Computed values

InZnIr (space group Pmmm)
functional: r2SCAN meta-GGA
average volume per atom: 19.0 Å³ per atom